With HSE06 on r2SCAN+rVV10 geometries, we obtain for w-Al₀.₇₅Sc₀.₂₅N with 6.25% Si and 2.08% compensating vacancies on the cation sublattice ((0001)-oriented film at +1% biaxial strain, single Al₃₂Sc₁₂Si₃N₄₈ special quasirandom structure, lowest unconstrained polarization-switching path found for 48 formula units) (remark: not checked against measurements) a barrier height for polarization switching of 61.3 meV per formula unit.
With LDA, we obtain for polar orthorhombic Hf₀.₅Zr₀.₅O₂ (space group Pca2_1) with 12.5% of the cations replaced by Y and 6.25% by W (unstressed, one Hf₁₃Zr₁₃Y₄W₂O₆₄ SQS, +P to −P along the lowest unconstrained path located, 32 f.u. switched) (remark: not checked against measurements) a barrier height for polarization switching of 25.0 meV per formula unit.
With r2SCAN+rVV10, we obtain for ferroelectric orthorhombic ZrO₂ (space group Pca21) with 1.56% of the anion sites occupied by Se (Zr₃₂O₆₃Se cell at zero stress, most favorable ferroelectric switching path found without constraints in 32 formula units) (remark: not checked against measurements) a barrier height for polarization switching of 37.3 meV per formula unit.
With r2SCAN+rVV10, we obtain for wurtzite ZnO with Ca on 25% of the cation sites ((0001) film at -1% biaxial strain, one quasi-random Zn36Ca12O48 cell, lowest unconstrained path found for polarization reversal in 48 formula units) (remark: not checked against measurements) a barrier height for polarization switching of 48.2 meV per formula unit.
With r2SCAN+rVV10, we obtain for wurtzite GaN with 25% Nd on the cation sublattice (unstressed, one Ga₃₆Nd₁₂N₄₈ SQS, +P to −P along the lowest unconstrained path located, 48 f.u. switched) (remark: not checked against measurements; the saddle is unconfirmed) a barrier height for polarization switching of 71.8 meV per formula unit.
With LDA, we obtain for polar orthorhombic (Pca21) HfO2 with Sr on 6.25% of the cation sites and W on 6.25% of the cation sites (stress-free, one quasi-random Hf28Sr2W2O64 cell, uniform polarization reversal through the tetragonal structure) (remark: not checked against measurements) a barrier height for polarization switching of 38.1 meV per formula unit, an energy difference between the reversed and initial states at fixed dopant positions of -11.8 meV per formula unit and a Psp (half the switching charge along c) of 54.8 μC/cm².
Calculations on wurtzite AlN co-doped with Ga (8.33% of cation sites) and Lu (8.33% of cation sites) (unstressed, one Al₄₀Ga₄Lu₄N₄₈ SQS, +P to −P along the lowest unconstrained path located, 48 f.u. switched) with r2SCAN+rVV10 (remark: not checked against measurements) yield a barrier height for polarization switching of 86.6 meV per formula unit.
Calculations on polar orthorhombic (Pca21) HfO2 with Tb on 6.25% of the cation sites and compensating vacancies on 1.56% of the O sites (stress-free, one quasi-random Hf30Tb2O63 cell, uniform polarization reversal through the tetragonal structure) with PBEsol (remark: not checked against measurements; the tetragonal structure is distorted) yield a barrier height for polarization switching of 63.6 meV per formula unit, an energy difference between the reversed and initial states at fixed dopant positions of 18.9 meV per formula unit and a Psp (half the switching charge along c) of 49.5 μC/cm².
With PBEsol, we obtain for B4 AlN with 8.33% As occupancy of the anion site (Al₄₈N₄₄As₄ cell at zero stress, most favorable ferroelectric switching path found without constraints in 48 formula units) (remark: not checked against measurements) a barrier height for polarization switching of 82.5 meV per formula unit.
Calculations on wurtzite AlN with Mg on 8.33% of the cation sites and Ti on 8.33% of the cation sites ((0001) film at -1% biaxial strain, one quasi-random Al40Mg4Ti4N48 cell, lowest unconstrained path found for polarization reversal in 48 formula units) with PBEsol (remark: not checked against measurements) yield a barrier height for polarization switching of 81.2 meV per formula unit.
Calculations on wurtzite AlN co-doped with In (8.33% of cation sites) and Lu (8.33% of cation sites) (unstressed, one Al₄₀In₄Lu₄N₄₈ SQS, +P to −P along the lowest unconstrained path located, 48 f.u. switched) with HSE06 on r2SCAN+rVV10 geometries (remark: not checked against measurements) yield a barrier height for polarization switching of 82.5 meV per formula unit.
Calculations on polar orthorhombic HfO₂ (space group Pca2_1) with 12.5% of the cations replaced by Al and 6.25% by Mo (stress-free, single Hf₂₆Al₄Mo₂O₆₄ special quasirandom structure, collective polarization reversal through the Pbcm intermediate with oxygen crossing the cation planes) with PBEsol (remark: not checked against measurements) yield a barrier height for polarization switching of 170.8 meV per formula unit, an energy difference between the reversed and initial states at fixed dopant positions of 1.2 meV per formula unit and a Psp (half the switching charge along c) of 80.9 μC/cm².